Computed values

non-crystalline InGaZnO₄, O atom (bonded to 3 In and 1 Ga; 3.34 Å from the defect) at an O vacancy holding two H (charge 0; as one H on metal and a hydroxyl; the missing O was bonded to 3 In; nearest metals In at 2.0 Å, In at 2.1 Å, In at 2.3 Å, Zn at 3.0 Å and Zn at 3.2 Å) by r2SCAN meta-GGA (remark: such values missed their lab check; a learned potential made the glass; it may ionize in a larger cell; includes a lasting rearrangement of the glass) → electric quadrupole coupling constant C_Q of the O-17 nucleus 3.19 MHz, electric field gradient asymmetry parameter 0.33